Calculations on ThPo2Br2 [C2/m, monoclinic] with HSEsol yield a N(E) within ~0.2 eV of EF of 0.168 states/eV per atom. With HSE06, we obtain for the (010) intermetallic Ag2Al surface [Cm, monoclinic] (5.8 Å slab) (remark: doubtful) a N(E) within ~0.2 eV of EF of 0.215 states/eV per atom. With optB88-vdW, we obtain for the (001) intermetallic Ba4PdAu surface [C2/c, monoclinic] (9.5 Å slab) a N(E) within ~0.2 eV of EF of 0.732 states/eV per atom. Calculations on the (11-20) surface of LuBiO2 [R-3m] (5.1 Å film) with vdW-DF-cx yield a N(E) within ~0.2 eV of EF of 0.113 states/eV per atom. With SOGGA, we obtain for the (11-20) facet of barium strontium platinum silicide BaSrPtSi [R3m, rhombohedral] (10.7 Å slab) a N(E) within ~0.2 eV of EF of 0.839 states/eV per atom. Calculations on Au3Cu [R-3m] with PBEsol yield a N(E) within ~0.2 eV of EF of 0.288 states/eV per atom and a mean Fermi velocity ⟨vF⟩ of 11.85 10⁵ m/s. With HSEsol, we obtain for the (101) intermetallic Hf4VGa3 surface [I4/mcm, tetragonal] (11.6 Å slab) a N(E) within ~0.2 eV of EF of 0.674 states/eV per atom. With LDA, we obtain for the (110) facet of gold indium antimonide AuInSb [F-43m, cubic] (9.4 Å slab) (remark: doubtful) a N(E) within ~0.2 eV of EF of 0.554 states/eV per atom. Calculations on the (010) surface of HfNbTi2C4 [Cm] (6.3 Å film) with GAM yield a N(E) within ~0.2 eV of EF of 0.466 states/eV per atom. Calculations on the (001) intermetallic Nb2Sn3 surface [Cmce, orthorhombic] (7.1 Å slab) with HSE06 yield a N(E) within ~0.2 eV of EF of 0.421 states/eV per atom. With r2SCAN, we obtain for the (11-20) surface of Ta7Mo [R-3m] (6.9 Å film) a N(E) within ~0.2 eV of EF of 1.190 states/eV per atom. Calculations on the (100) surface of SrPd2ZnAl [I-4m2] (8.3 Å film) with PBEsol yield a N(E) within ~0.2 eV of EF of 0.495 states/eV per atom. With LDA, we obtain for the (101) intermetallic Ti3Ru2 surface [P4/mmm, tetragonal] (11.9 Å slab) a N(E) within ~0.2 eV of EF of 0.789 states/eV per atom. Calculations on the (0001) surface of Pt7Au2 [P-31m] (13.7 Å film) with r2SCAN yield a N(E) within ~0.2 eV of EF of 1.381 states/eV per atom. Calculations on YPdBC [P4/nmm, tetragonal] with PBEsol yield a N(E) within ~0.2 eV of EF of 0.201 states/eV per atom, an arithmetic mean of the Voigt and Reuss shear moduli of 83.70 GPa, a Young's modulus (Voigt–Reuss–Hill average) of 215.2 GPa, a single-crystal elastic constant C11 of 255.9 GPa, a single-crystal elastic constant C12 of 121.0 GPa and a single-crystal elastic constant C13 of 112.0 GPa. With r2SCAN+SOC, we obtain for intermetallic ZrRuRhGa [F-43m, cubic] a N(E) within ~0.2 eV of EF of 0.087 states/eV per atom. Calculations on the (11-20) surface of MgIr2Zn6 [R-3m] (14.6 Å film) with PBEsol yield a N(E) within ~0.2 eV of EF of 0.331 states/eV per atom. With HSE06, we obtain for intermetallic V3Ru4Zn [R-3m, rhombohedral] a N(E) within ~0.2 eV of EF of 0.589 states/eV per atom. Calculations on Ti2NbAl5 [I4/mmm] with BEEF-vdW yield a N(E) within ~0.2 eV of EF of 0.627 states/eV per atom. With AM05, we obtain for the (101) surface of Sr3Mg2 [P4/mmm] (12.3 Å film) (remark: doubtful) a N(E) within ~0.2 eV of EF of 0.862 states/eV per atom. With HSE03, we obtain for the (110) intermetallic MgScZr2 surface [P4mm, tetragonal] (11.1 Å slab) a N(E) within ~0.2 eV of EF of 1.300 states/eV per atom. Calculations on the (100) surface of La3Co [Pnma] (6.9 Å film) with r2SCAN yield a N(E) within ~0.2 eV of EF of 1.007 states/eV per atom. Calculations on the (110) intermetallic LaYAgAl surface [F-43m, cubic] (5.2 Å slab) with HSE06 (remark: doubtful) yield a N(E) within ~0.2 eV of EF of 0.722 states/eV per atom. With r2SCAN, we obtain for the (101) surface of NbPd2Al3 [P4/mmm] (5.6 Å film) (remark: doubtful) a N(E) within ~0.2 eV of EF of 0.551 states/eV per atom.